First-principles data

With r²SCAN+rVV10, we obtain for the reaction Si-N + HBr → Si-Br + H-N of one molecule with one Si-N bond in hydrogenated amorphous silicon carbon nitride (SiCN:H) with 39 at.% H (model composition Si36N22C28H54) (at one 1.77 Å bond picked as typical, with the attacked Si bonded to 3 N and 1 C, and the leaving N to 3 Si at angles of 118° and 122° to the bond, with the molecule beside it, before it reacts) (remark: the glass is a bond-switching model; the molecule is no longer intact at the start) a Bader charge on the attacked Si atom of 2.99 e, an atoms-in-molecules (AIM) net charge of the leaving nitrogen of -2.04 e, a partial charge (Bader) on the molecule's Br of -0.76 e and a Bader charge of the transferred hydrogen of 0.46 e.